First-principles data

Task: estimate the HLE16 result for barium silver arsenide (Ba2AgAs) (No. 225).
Answer: mean electron mass 0.21 m_e